Q: What does r²SCAN give for Zn at the Σ7 (21$\bar{3}$0)[0001] symmetric tilt grain boundary in hcp Ru (substituting for Ru, 1.64 solute atoms per nm²)?
A: The shortest Zn-Ru contact is 2.68 angstrom, the net atomic charge of the Zn solute from Bader analysis is 0.39 e and the dilation normal to the GB plane relative to the clean GB is 0.03 angstrom.

Task: estimate the scalar-relativistic r2SCAN result for the isolated neutral Al–S diatomic system (lowest electronic state found, relative to the separate atoms) (remark: not checked against measurements).
Answer: interatomic potential at 0.125 Å 10564.1 eV, interatomic potential at 0.15 Å 7755.4 eV, interatomic potential at 0.2 Å 4521.8 eV, interatomic potential at 0.25 Å 2840.9 eV, interatomic potential at 0.3 Å 1906.0 eV and interatomic potential at 0.35 Å 1356.6 eV

Task: estimate the r²SCAN result for an O atom (neighbours Ga at 1.83 Å (which has 4 O), In at 2.09 Å (4 O), Ga at 2.11 Å (5 O); 2.02 Å from the defect) at an O vacancy (charge +1; the missing O was bonded to 1 In and 2 Ga; nearest metals In at 1.9 Å, Ga at 1.9 Å, Ga at 2.3 Å, Ga at 3.1 Å and Ga at 3.7 Å) in amorphous In-Ga oxide (In:Ga = 1:2) (remark: a learned potential made the glass; this form is never the stable one in HSE06).
Answer: s-orbital spin population in the atom's PAW sphere 0.007 electrons and atomic p spin population (PAW sphere) 0.059 electrons

Q: What does r²SCAN give for the $\mathrm{Ru_{i}}$ defect in RuAl [#221] (Ru-Ru dumbbell on Ru's site, oriented about ⟨010⟩)?
A: The point-defect relaxation volume from a 108-site supercell calculation is 26.3 Å³ and the Bader charge on the interstitial Ru atom is -1.39 e.

Task: estimate the r²SCAN result for cleavage through a sheet of As on Si sites in the (111) plane of Si [Fd-3m] (1.95 As per nm² or 1 per 4 primitive cells of the plane, neutral cell, cut between atomic planes 2.36 Å apart) (remark: not checked against measurements; may depend on the slab's thickness; less certain, as the guest may lift the face's reconstruction).
Answer: change in relaxed work of separation per As atom (bulk-to-surface segregation energy, negative if embrittling) -1.65 eV, relaxed (W$_{sep}$ − W$_{sep}$,pure)/W$_{sep}$,pure -17.0 % and ideal work of separation to form two relaxed surfaces 2.51 J m-2

Task: estimate the HSE result for the $\mathrm{Al_{Zr}}$ defect in monoclinic ZrO$_{2}$ (net spin 2 μB at charge +1 and 1 μB at charge 0) (remark: the same atoms are lower as another defect; the host also self-traps holes; from an extrapolated curve; such barriers missed their lab check, and real ones can be far lower).
Answer: height of the crossing point above the initial-state minimum in the configuration coordinate diagram, hole capture at q = 0 0.06 eV and nonradiative hole capture barrier in the Marcus approximation, charge state 0 before capture 0.06 eV

Q: What does r²SCAN give for an In atom (bonded to 5 O and 1 H; to 5 O without the defect; 2.11 Å from the defect) at an O vacancy holding two H (charge +2; as one H on metal and a hydroxyl; the missing O was bonded to 3 In and 1 Ga; nearest metals Ga at 1.9 Å, In at 2.3 Å, In at 2.4 Å, In at 2.6 Å and In at 3.5 Å) in amorphous InGaZnO4 of low density (5.53 g/cm³) (remark: not checked against measurements; a learned potential made the glass; includes a lasting rearrangement of the glass; without the cell's charged background, about 0.2 eV higher per unit of positive charge; with the core hole its sign may differ)?
A: The In 1s XPS binding energy shift (initial-state approximation) referenced to the mean of all In sites in the defect-free film is 0.06 eV and the In 1s binding energy shift in the initial-state approximation, relative to the same atom without the defect is 0.31 eV.

Q: What does rev-vdW-DF2//r2SCAN+rVV10 give for an inhibitor layer of octylphosphonic acid (bound by OctPO3H2 → PC8H18O3* + ½ H2) on pristine W(110) (1.48 nm² cell) (remark: r2SCAN+rVV10 missed its lab check on layers' densities and losses)?
A: The differential reaction energy per molecule between coverages of 4 and 4.7 nm⁻² is -2.34 eV.

Task: estimate the r²SCAN result for the Pt adatom on Al-terminated fluorite PtAl2(111) (ideal cut, lowest-energy termination) (remark: this method missed its lab check on pure metals' adatoms; a lower form of the defect may exist).
Answer: migration barrier 1.71 eV and activation energy Q for diffusion, formation plus migration, at exact stoichiometry and 300 °C 2.94 eV

Q: What does r2SCAN+rVV10//rev-vdW-DF2 give for dissociation of adsorbed cyclo[CH(O)CHCH$_{2}$CHCHCH] into cyclo[CCH(O)CHCH$_{2}$CHCH]* and H* on Ir(211) (remark: not checked against measurements)?
A: The energy change of the surface reaction, each species adsorbed on its own is -0.12 eV.

Q: What does LDA give for wurtzite AlN with Zn on 16.7% of the cation sites and Ti on 16.7% of the cation sites (stress-free, one quasi-random Al32Zn8Ti8N48 cell, single domain) (remark: not checked against measurements)?
A: The piezoelectric tensor component e$_{33}$ is 1.81 C/m2, the piezoelectric tensor component e$_{31}$ is -0.62 C/m2, the piezoelectric tensor component e$_{15}$ is -0.28 C/m2 and the e31,f piezoelectric coefficient of a substrate-clamped film is -1.44 C/m2.

Task: estimate the r2SCAN+rVV10 result for an N atom (in C8H21N2Si; bonded to 2 C and Si, and to Si of the surface; one of 2 alike) of reacted SiH2(NEt2)2 (split into C8H21N2Si (on Co and Si) and H (on Co)) on adsorbate-free (111) surface of CoSi$_{2}$ with Si/Co/Si as its top three atomic layers (coverage 0.91 per nm²) (remark: other products may be lower).
Answer: smallest bond length d(N–C) 1.49 angstrom, largest bond length d(N–C) 1.50 angstrom, d_N-Si 1.86 angstrom, adsorbate–surface N–Si bond length 2.06 angstrom and perpendicular height above the outermost heavy atom of the adsorbate-free substrate 2.1 angstrom